Calculated properties

Within MACE-MPA-0 (machine-learned potential), TiMoIr3Co3 (P-4m2) is found to have a wavenumber of the lowest-lying optical phonon at the Brillouin zone centre (negative if imaginary) of 107.7 cm^-1.